Computed values

Ba₃CaSbTe₂Cl in Immm, no. 71
functional: r2SCAN+D4
remark: doubtful: it includes the strain energy of another functional's geometry
E_mix (ref. Ba₄SbTe₂Cl and Ca₄SbTe₂Cl, both I4/mmm): 41.67 meV per atom